DFT results

formula  symmetry  system  theory  remark  result
CH3OH_ads on molybdenum (111)  -  -  optB88-vdW//rev-vdW-DF2  the same calculation in rev-vdW-DF2 missed its lab check on binding energies  adsorption Gibbs free energy ΔG_ads(T, p) at T = 200 °C and p = 10 Pa, harmonic approximation 0.23 eV; adsorption Gibbs free energy ΔG_ads(T, p) at T = 300 °C and p = 10 Pa, harmonic approximation 0.46 eV; adsorption Gibbs free energy ΔG_ads(T, p) at T = 400 °C and p = 10 Pa, harmonic approximation 0.69 eV
monoclinic ZrO2  P2_1/c, no. 14  iron substituting for zirconium (FeZr), charge 0, spin 2, about C1 symmetry, nucleus: Zr with 7 O at 2.04 to 2.27 Å, 3.15 Å from the atom with the most spin  PBEsol on HSE06 geometries  not checked against measurements; the ground state is unsure  quadrupole interaction constant eQV_zz/h for zirconium-91 -21.4 MHz
model 2 of the SiO2/Si(001) interface  -  O atom (bonded to 2 Si at 1.61 to 1.65 Å with an angle of 137°; 2.3 Å from the defect's centre; 0.3 Å into the amorphous SiO2 from the interface) at an O vacancy with added H (charge -1; 1.1 Å into the Si from the interface) in a stack  r²SCAN ΔSCF on HSE06 geometries  atoms' shifts narrowly missed their lab check; one small model of the interface; the passivant doesn't stay bonded at the defect  O 1s core-electron binding energy shift (ΔCEBE), zeroed at the interior average of the amorphous SiO2 film without the defect -1.27 eV
Ge(110), with one H on each top Ge atom  -  etch step (*Ge)(*GeH)GeF2 + HCl(g) → (*Ge)GeClF2 + *GeH2 (HCl breaking the Ge-Ge chain bond; once the site has reacted with 1 HF), 1.36 nm² cell  r²SCAN+rVV10  this method missed its lab check on barriers  barrier height ΔE‡ above the adsorbed pre-reaction complex 1.51 eV; relative TS energy (separated reactants = 0) 1.22 eV; reverse barrier 0.91 eV
H-Si(111) surface with each top Si atom singly terminated  -  etch step (*Si)3Si(NH2) + HF(g) → (*Si)2SiF(NH2) + *SiH (HF breaking the Si-Si back bond), lateral cell size: 1.15 nm²  rev-vdW-DF2//r²SCAN+rVV10  not checked against measurements  adsorption energy ΔE_ads of the unreacted species (more negative = more strongly bound) -0.52 eV; energy change on forming the product from the separated reactants -0.31 eV
gas-phase reaction SnMe3(iPr) → SnHMe3 + propene  -  -  transition-state theory on r²SCAN-D4//PBE0-D3(BJ)  not checked against measurements  log10 of the first-order rate coefficient at the high-pressure limit, in s⁻¹, at 200 °C -20.6; log10 of the first-order rate coefficient at the high-pressure limit, in s⁻¹, at 300 °C -14.6; log10 of the first-order rate coefficient at the high-pressure limit, in s⁻¹, at 400 °C -10.4
gaseous Ir(NH3)⁺  -  triplet, cation of: ammineiridium  B2GP-PLYP-D3(BJ)//ωB97X-D3(BJ)  the singlet is spin-contaminated, so the true gap is probably about twice this  triplet-to-singlet electronic energy change 0.25 eV
bare (100)-oriented TiN relative to amorphous Si3N4 with surface group densities of 4.3 nm⁻² for NH2 and 4.3 nm⁻² for NH  -  initial uptake of (2,4-dimethylpentadienyl)(ethylcyclopentadienyl)ruthenium after the inhibitor acetic acid (100 Pa; a full layer wherever it stays), at 10 Pa precursor  transition-state theory on optB88-vdW//r²SCAN+rVV10 (no better than guessing on published processes)  r2SCAN+rVV10 missed its lab check on sticking probabilities; first steps on ideal surfaces, not a film's selectivity; one patch of a glass that a learned potential made; the slab has a lower form; this approach missed its lab check on selectivity; uptake on Si3N4 is rough; uptake on TiN(100) may be too low  log₁₀ of the uptake-rate ratio of TiN(100) to Si3N4 at 150 °C -38.1; log₁₀ of the uptake-rate ratio of TiN(100) to Si3N4 at 250 °C -30.9; log₁₀ of the uptake-rate ratio of TiN(100) to Si3N4 at 350 °C -26.1
alpha-quartz SiO2  P3221  As on Si's site next to N on O's site, charge +1, spin 1/2, about C1 symmetry  HSE06  -  N↑ − N↓ summed over all As atoms 0.00 electrons; N↑ − N↓ summed over all N atoms 0.89 electrons; N↑ − N↓ summed over all O atoms 0.11 electrons; N↑ − N↓ summed over all Si atoms 0.00 electrons
Ir(CH3C(O)CC(CH3)O)(acac)2 adsorbed on Ir(111)  -  acac: acetylacetonate  rev-vdW-DF2  this method missed its lab check  formation energy ΔEf with respect to solid iridium and gaseous CH4, H2O and H2 14.65 eV
HfZrO4  P-1, no. 2  chromium substituting for hafnium (CrHf), atomically ordered alloy  HSE06  this method missed its lab check  q_max (stable charge states) 2 e; lowest value of q among the stable charge states -2 e
Ta2C  P-3m1, no. 164  nickel diffusing by the vacancy mechanism, at a Ta lattice site with a paired Ta vacancy, rich limits bounded by the pure elements or by spontaneously forming vacancies, no competing compounds included  r²SCAN  this method missed its lab check; diffusion in real samples may be far faster  activation energy of diffusion with equilibrium vacancies, Ta-rich 7.87 eV; activation energy of diffusion with equilibrium vacancies, C-rich 6.77 eV
non-crystalline InGaZnO4  -  O atom (bonded to 1 In, 1 Ga and 1 Zn; 3.46 Å from the defect) at interstitial H (charge -1; as a hydroxyl; nearest metals Zn at 2.4 Å, Ga at 2.6 Å, In at 2.6 Å, In at 2.9 Å and Zn at 3.2 Å)  r²SCAN  not checked against measurements; a learned potential made the glass; it may ionize in a larger cell; metals trap two of the electrons, and in HSE06 such forms are almost never as stable as charge +1; includes a lasting rearrangement of the glass; without the cell's charged background, about 0.2 eV higher per unit of positive charge; with the core hole its sign may differ  initial-state O 1s binding energy relative to the average for oxygen in the defect-free film -0.09 eV; initial-state ΔBE(O 1s) vs. the same atom without the defect -0.25 eV
gas-phase dissociation 1-C4F8 → CF3CFCFCF2 + F  -  parent molecule: octafluoro-1-butene  ωB97M-V//ωB97X-D3(BJ)  not checked against measurements  energy required to break the bond at T = 0 K 4.52 eV
Ga-site Al with added H close to the a-Al2O3/a-InGaZnO4 interface  -  within non-crystalline InGaZnO4, 0.4 Å from interface no. 1  r²SCAN  one site in one model; not checked against measurements  energy change on passivation, atoms exchanged with H2 molecules, Fermi level at midgap of amorphous InGaZnO4 (negative if exothermic) -2.05 eV
the gas-phase reaction Cu(NMe2) → CuH + MeN=CH2  -  -  PBE0-D3(BJ)  not checked against measurements  HTS − H_reactants at 298 K, single step 139.3 kJ mol⁻¹; ΔS^‡ for one step at 298 K, 1 bar 3 J/(mol K)
Ce-doped HfO2 in the polar Pca2₁ phase, 12.5% of cation sites, with the dopants aggregated on neighbouring sites  -  unstressed Hf28Ce4O64 supercell, single-domain, long axis labelled 1, positive 3 along the polarization relative to the fluorite parent phase  r²SCAN  not checked against measurements  stress-form piezoelectric constant (e33) -1.42 C/m²; stress-form piezoelectric constant (e31) -1.80 C/m²; stress-form piezoelectric constant (e32) -1.45 C/m²; stress-form piezoelectric constant (e15) -0.24 C/m²; stress-form piezoelectric constant (e24) 0.60 C/m²
a-Si3N4 slab terminated by NH2 (4.3 nm⁻²) and NH (4.3 nm⁻²)  -  reaction N-H* + TaCl5 → N-TaCl4* + HCl, 1.16 nm² periodic slab model  ωB97M-V//r²SCAN+rVV10  r2SCAN+rVV10 missed its lab check on barriers; its edge-sharing tetrahedra may be unusually reactive; one patch of a glass that a learned potential made; the slab has a lower form  ETS − E(separated reactants) -1.01 eV
TiO2 in the rutile structure with Nd on 1 of the Ti sites and F on 1 of the O sites in 8 formula units  -  most stable of the configurations tested, unstressed P1 structure, axes as in ideal rutile with a ≤ b  r²SCAN+rVV10  not checked against measurements; the rutile cell is partly reconstructed  a-axis lattice constant 4.875 Å; length of lattice vector b 4.897 Å; lattice parameter c 2.989 Å; Vf.u. 35.32 Å³; max(abs(α − 90°), abs(β − 90°), abs(γ − 90°)) 8.1 deg
w-AlN(0001) capacitor (Pt(111) electrodes, shorted, V = 0)  -  film thickness 10 cation planes, face-centered cubic platinum strained in-plane to match the film, atomically sharp interfaces, single-domain state  PBEsol with a finer k-mesh on r²SCAN+rVV10 geometries  the same calculation in r2SCAN+rVV10 missed its lab check; an electrode reconstructed; includes any change in the interface's bonding  electron barrier change ΔΦn upon polarization switching (away from the electrode minus toward it) -0.04 eV
amorphous InGaZnO_x (In/Ga/Zn molar ratio 1/1/2)  -  O atom (bonded to 2 In, 1 Ga and 1 Zn; 3.37 Å from the defect) at an O vacancy holding two H (charge +2; as one H on metal and a hydroxyl; the missing O was bonded to 2 In and 2 Zn; nearest metals Zn at 1.8 Å, In at 2.1 Å, In at 2.4 Å, Zn at 3.0 Å and Ga at 3.4 Å)  LAK on r²SCAN geometries  such values missed their lab check; a learned potential made the glass; the sign means little, as η is near 1  oxygen-17 quadrupolar coupling C_Q -1.93 MHz
Ti5Si3  P6_3/mcm, no. 193  platinum diffusing by the vacancy mechanism, replacing titanium, with a titanium-site vacancy as its partner  optB86b-vdW on r²SCAN geometries  not checked against measurements; a lower electronic state may exist; activation energies built on it missed their lab check  energy barrier for migration parallel to [001] 2.74 eV; upper limit on the migration energy for diffusion in all three dimensions 2.93 eV; highest saddle-point energy for solute jumps, relative to the most stable solute–vacancy pair 2.24 eV
the reaction SiHF3* → SiHF2* + F* on Ni/Si-terminated NiSi(010) (axes b < a < c)  -  -  harmonic transition-state theory on optB88-vdW//rev-vdW-DF2  the same calculation in rev-vdW-DF2 missed its lab check on barriers; the saddle has no imaginary mode on a rigid slab  log10 k_fwd (s⁻¹) at 200 °C 9.6; log10 k_fwd (s⁻¹) at 300 °C 10.0; log10 k_fwd (s⁻¹) at 400 °C 10.4; log10 of the reverse rate coefficient in s⁻¹ per surface site at 300 °C, for unit coverages of the reacting species 5.4; common logarithm of the reaction probability per molecule striking the surface from the gas at 300 °C -2.8
perovskite CaTiO3 with 5 Zr for Ti in 8 formula units  -  one quasi-random cell, stress-free, space group P1, pseudocubic axes a ≤ b ≤ c  r²SCAN+rVV10  not checked against measurements  a-axis lattice constant 3.929 Å; length of lattice vector b 3.933 Å; lattice parameter c 3.945 Å; Vf.u. 60.93 Å³; ⟨B–X–B⟩ angle (B = octahedral cation, X = bridging anion) 147.7 deg; max(abs(α − 90°), abs(β − 90°), abs(γ − 90°)) 1.8 deg
gas-phase dissociative ionization e⁻ + Ta(NtBu)(NEt2)2 → Ta(NEt2)2⁺ (rearranged) + NtBu + 2 e⁻  -  -  PBE0-D3(BJ)//ωB97X-D3(BJ)  not checked against measurements; a ground state's spin is unsure  thermodynamic threshold (T = 0 K) 11.25 eV
wurtzite AlN with Sc on 8.33% of the cation sites  -  (0001) film at -3% biaxial strain, one quasi-random Al44Sc4N48 cell  LDA  not checked against measurements  a-axis lattice constant 3.032 Å; lattice constant c 5.059 Å
gaseous Mo(PMe3)  -  name: (trimethylphosphine)molybdenum  ωB97M-V//ωB97X-D3(BJ)  a ground state's spin is unsure  ground-state 2S + 1 value 7
3C-SiC  F-43m  vacancy of Si, net spin 0 μB at charge 0 and 1 μB at charge -1, in a metastable form at charge -1  HISS  the spin is unsure; may be a broken-symmetry spin state; such values missed their lab check  reorganisation energy λ for q = 0, starting at the q = -1 equilibrium geometry 0.41 eV; Huang-Rhys parameter for charge state 0, from the relaxed geometry of charge state -1 6.3; effective harmonic phonon energy of the q = 0 potential energy curve in the 0/-1 configuration coordinate diagram 59 meV; reorganisation energy λ for q = -1, starting at the q = 0 equilibrium geometry 0.31 eV; Huang-Rhys parameter for charge state -1, from the relaxed geometry of charge state 0 4.8; effective harmonic phonon energy of the q = -1 potential energy curve in the 0/-1 configuration coordinate diagram 55 meV
gaseous ZnH(CF3)  -  name: hydrido(trifluoromethyl)zinc  ωB97M-V without VV10//ωB97X-D3(BJ)  not checked against measurements  static isotropic electronic polarizability α_iso 6.09 Å³
GaN(0001), with H on three in four of the top Ga atoms  -  surface Ga atom (bonded to 3 N; 0.5 Å below the surface's top heavy atom; one of 3 alike)  PBEsol ΔSCF on r²SCAN+rVV10 geometries  its lab check passed, but had no case like this; the slab has an unscreened polarization field; the slab's own field lowers the top's lines by roughly 0.2 eV against the substrate's  Ga 2p3/2 binding energy shift relative to the substrate peak 0.64 eV
MoPt  Pmma, no. 51  (101) surface orientation, [010] transport direction, no grain boundaries, purely diffuse surface scattering  r²SCAN + a Boltzmann size-effect model  not checked against measurements; its bulk resistivity comes from a calculation that missed its lab check  thin-film resistivity at 295 K and 5 nm thickness 17.6 μΩ cm; thin-film resistivity at 295 K and 10 nm thickness 15.7 μΩ cm; thin-film resistivity at 295 K and 20 nm thickness 14.6 μΩ cm
YCuAl  P-62m, no. 189  r2SCAN-relaxed structure  PBEsol + Boltzmann transport with a constant mean free path  the same calculation in r2SCAN missed its lab check  normal Hall coefficient at 295 K (low field along a, negative for n-type conduction) 1.24 ×10⁻¹⁰ m³/C; ordinary weak-field Hall coefficient at 295 K with the field along the c axis (negative for electron-like carriers) 0.975 ×10⁻¹⁰ m³/C; orientationally averaged weak-field ordinary Hall coefficient at 295 K 1.15 ×10⁻¹⁰ m³/C